{"formula": "reaction Si2H6* → 2 SiH3* on Si-terminated ZrSi2(021) (axes c < a < b)", "xc": "rev-vdW-DF2", "remark": "this method missed its lab check; a pose with a barely broken bond is lower; DFT didn't follow the whole path", "activation energy (Ea) relative to the adsorbed reactant state [eV]": 0.13}
{"formula": "reaction Ru(EtCp)(dmpd)* → Ru(cyclo[C(CHCH3)CHCHCHCH])(dmpd)* + H* on Ru(0001) precovered with 0.6 dmpd per nm²", "case": "1.59 nm² cell, dmpd: 2,4-dimethylpentadienyl", "xc": "optB88-vdW//rev-vdW-DF2", "remark": "the same calculation in rev-vdW-DF2 missed its lab check on clean surfaces' barriers", "activation energy (Ea) relative to the adsorbed reactant state [eV]": 0.48}
{"formula": "the reaction cyclo[CH(SiCl3)CHCHCHCH]* → (Cp)* + SiCl3* on Ni-terminated δ-Ni2Si(100) (axes b < a < c)", "xc": "optB88-vdW//rev-vdW-DF2", "remark": "the same calculation in rev-vdW-DF2 missed its lab check", "activation energy (Ea) relative to the adsorbed reactant state [eV]": 1.24, "transition-state energy relative to the gas-phase reactant [eV]": -0.95}
{"formula": "surface reaction CHCHC_ads → CHC_ads + CH_ads over Rh(111)", "xc": "optB88-vdW//rev-vdW-DF2", "remark": "the same calculation in rev-vdW-DF2 missed its lab check", "activation energy (Ea) relative to the adsorbed reactant state [eV]": 1.17}
{"formula": "dissociation of Ir(hfac)(CO)2* into Ir(CO)2* and hfac* on Ir(211)", "case": "hfac: hexafluoroacetylacetonate", "xc": "r2SCAN+rVV10//rev-vdW-DF2", "remark": "the same calculation in rev-vdW-DF2 missed its lab check", "activation energy (Ea) relative to the adsorbed reactant state [eV]": 0.34, "transition-state energy relative to the gas-phase reactant [eV]": -4.67}
{"formula": "dissociation of adsorbed W(CH3) into adsorbed W and adsorbed CH3 on the Si-terminated (112) surface of tetragonal WSi2", "xc": "optB88-vdW//rev-vdW-DF2", "remark": "the same calculation in rev-vdW-DF2 missed its lab check; the saddle has no imaginary mode on a rigid slab; an earlier saddle may be higher", "activation energy (Ea) relative to the adsorbed reactant state [eV]": 0.36}
{"formula": "the reaction HfNBr2* → HfBr2* + N* on Hf/N-terminated HfN(100)", "xc": "rev-vdW-DF2", "remark": "this method missed its lab check; the program warned about an electronic state", "activation energy (Ea) relative to the adsorbed reactant state [eV]": 3.12}
{"formula": "surface decomposition of CHNH* to HCN* + H* on the Si termination of Mo5Si3(110)", "xc": "optB88-vdW//rev-vdW-DF2", "remark": "the same calculation in rev-vdW-DF2 missed its lab check", "activation energy (Ea) relative to the adsorbed reactant state [eV]": 1.33}
{"formula": "dissociation of adsorbed NO into adsorbed N and O atoms on the Si-terminated (021) surface of C49-TiSi2 (lattice constants a < c < b)", "xc": "rev-vdW-DF2", "remark": "this method missed its lab check; the surface itself rearranges", "activation energy (Ea) relative to the adsorbed reactant state [eV]": 0.06}
{"formula": "dissociation of adsorbed Mo(NH3)Br3 into adsorbed Mo(NH2)Br3 and H on Mo/N-terminated β-Mo2N(001)", "xc": "rev-vdW-DF2", "remark": "this method missed its lab check; the barrier may be far too high, as the path may not begin at the reactant's lowest pose", "activation energy (Ea) relative to the adsorbed reactant state [eV]": 0.58}
{"formula": "dissociation of adsorbed CH2CH2OH into adsorbed CH2CHOH and H on Mo(110)", "xc": "RPBE//rev-vdW-DF2", "activation energy (Ea) relative to the adsorbed reactant state [eV]": 0.37}
{"formula": "N(CH3)2* → CH3NCH2* + H* step on the Si-terminated PtSi(011) slab (axes b < a < c)", "xc": "r2SCAN+rVV10//rev-vdW-DF2", "remark": "the same calculation in rev-vdW-DF2 missed its lab check", "activation energy (Ea) relative to the adsorbed reactant state [eV]": 0.76}
{"formula": "CH3CHCH2* dissociation to CH2CHCH2* + H* on the CoAl(110) surface exposing both Al and Co", "xc": "optB88-vdW//rev-vdW-DF2", "remark": "the same calculation in rev-vdW-DF2 missed its lab check", "activation energy (Ea) relative to the adsorbed reactant state [eV]": 0.57, "transition-state energy relative to the gas-phase reactant [eV]": -0.68}
{"formula": "the reaction CH2NH2* → CHNH2* + H* on Si-terminated tetragonal MoSi2(112)", "xc": "RPBE//rev-vdW-DF2", "activation energy (Ea) relative to the adsorbed reactant state [eV]": 1.67}
{"formula": "the reaction SiH2OC(CH3)(CHC(CH3)(O))* → SiHOC(CH3)(CHC(CH3)(O))* + H* on Si-terminated NiSi2(111)", "xc": "RPBE//rev-vdW-DF2", "activation energy (Ea) relative to the adsorbed reactant state [eV]": 0.49}
{"formula": "the reaction AlH(CH3)Cl* → AlH(CH3)* + Cl* on Al/Ir-terminated IrAl(110)", "xc": "r2SCAN+rVV10//rev-vdW-DF2", "remark": "the same calculation in rev-vdW-DF2 missed its lab check; a bond is so stretched that an adsorbate may be little more than its pieces", "activation energy (Ea) relative to the adsorbed reactant state [eV]": 0.19}
{"formula": "reaction cyclo[CH(SiH)CHCHCHCH]* → (Cp)* + SiH* on Ni/Si-terminated NiSi(010) (axes b < a < c)", "xc": "optB88-vdW//rev-vdW-DF2", "remark": "the same calculation in rev-vdW-DF2 missed its lab check", "activation energy (Ea) relative to the adsorbed reactant state [eV]": 0.67}
{"formula": "splitting of surface-bound Al(N(CH3)3) into Al and N(CH3)3 adsorbates on a RuAl(100) slab terminated by a layer of aluminum", "xc": "r2SCAN+rVV10//rev-vdW-DF2", "remark": "the same calculation in rev-vdW-DF2 missed its lab check; only an estimate, as no saddle converged", "activation energy (Ea) relative to the adsorbed reactant state [eV]": 0.23}
{"formula": "Al(Me-amd)(C2H5)2* → Al(Me-amd)(C2H5)* + C2H5* on the Al/Sc-terminated Al3Sc(111) surface", "case": "Me-amd: N,N'-dimethylacetamidinate", "xc": "optB88-vdW//rev-vdW-DF2", "remark": "the same calculation in rev-vdW-DF2 missed its lab check", "activation energy (Ea) relative to the adsorbed reactant state [eV]": 0.59, "transition-state energy relative to the gas-phase reactant [eV]": -0.94}
{"formula": "surface reaction TaNF4(a) → TaNF3(a) + F(a) on the N termination of ε-TaN(10-11)", "xc": "r2SCAN+rVV10//rev-vdW-DF2", "remark": "the same calculation in rev-vdW-DF2 missed its lab check", "activation energy (Ea) relative to the adsorbed reactant state [eV]": 0.26}
{"formula": "reaction Ru(acac)* → Ru(CH3C(O)CC(CH3)O)* + H* on Ru/Si-terminated CsCl-type RuSi(110)", "case": "acac: acetylacetonate", "xc": "r2SCAN+rVV10//rev-vdW-DF2", "remark": "the same calculation in rev-vdW-DF2 missed its lab check; the barrier may be too low, as DFT didn't follow the whole path", "activation energy (Ea) relative to the adsorbed reactant state [eV]": 1.11}
{"formula": "Al(CH3CH(CH2)CH3)F* → Al(CH3CH(CH2)CH3)* + F* on Al-terminated Al3Ta(110)", "xc": "optB88-vdW//rev-vdW-DF2", "remark": "the same calculation in rev-vdW-DF2 missed its lab check; the top lies below the separated reactants or products", "activation energy (Ea) relative to the adsorbed reactant state [eV]": 0.61}
{"formula": "reaction tmm* → CH2C(CH)CH2* + H* on Al-terminated θ-CuAl2(001)", "case": "tmm: trimethylenemethane", "xc": "optB88-vdW//rev-vdW-DF2", "remark": "the same calculation in rev-vdW-DF2 missed its lab check; the surface itself rearranges", "activation energy (Ea) relative to the adsorbed reactant state [eV]": 1.82}
{"formula": "the reaction Al(CH3CH(CH2)CH3)3Cl* → Al(CH3CH(CH2)CH3)2Cl* + CH3CH(CH2)CH3* on Al/Rh-terminated RhAl(110)", "xc": "r2SCAN+rVV10//rev-vdW-DF2", "remark": "the same calculation in rev-vdW-DF2 missed its lab check", "activation energy (Ea) relative to the adsorbed reactant state [eV]": 0.37}
{"formula": "SiFI3* → SiI3* + F* step on the Si-terminated IrSi(011) slab (axes b < a < c)", "xc": "r2SCAN+rVV10//rev-vdW-DF2", "remark": "the same calculation in rev-vdW-DF2 missed its lab check; the path may rise further; only an estimate, as no saddle converged", "activation energy (Ea) relative to the adsorbed reactant state [eV]": 0.32, "transition-state energy relative to the gas-phase reactant [eV]": -0.58}
{"formula": "reaction Co(Cp)* → Co(cyclo[CCHCHCHCH])* + H* on Si-terminated CoSi2(111) precovered with 2.0 Co(Cp) per nm²", "case": "1.49 nm² cell", "xc": "rev-vdW-DF2", "remark": "this method missed its lab check on clean surfaces' barriers; only an estimate, as no saddle converged", "activation energy (Ea) relative to the adsorbed reactant state [eV]": 1.85, "transition-state energy relative to the separately adsorbed products [eV]": 1.44}
{"formula": "dissociation of adsorbed Al(CH3)3I into adsorbed Al(CH3)3 and I on Cu(111)", "xc": "rev-vdW-DF2", "remark": "this method missed its lab check; an adsorbate has partly split; only an estimate, as no saddle converged", "activation energy (Ea) relative to the adsorbed reactant state [eV]": 0.08}
{"formula": "reaction SiCl2N(C(CH3)(NCH3))(CH3)* → Me-amd* + SiCl2* on Sc/Si-terminated ScSi(010) (axes c < a < b)", "case": "Me-amd: N,N'-dimethylacetamidinate", "xc": "RPBE//rev-vdW-DF2", "remark": "the program warned about an electronic state; further bonds break past the saddle", "activation energy (Ea) relative to the adsorbed reactant state [eV]": 0.19}
{"formula": "Rh(C2H4)2* → Rh(C2H4)* + C2H4* over the Si-terminated (011) facet of RhSi (MnP-type structure, b < a < c)", "xc": "optB88-vdW//rev-vdW-DF2", "remark": "the same calculation in rev-vdW-DF2 missed its lab check", "activation energy (Ea) relative to the adsorbed reactant state [eV]": 0.90}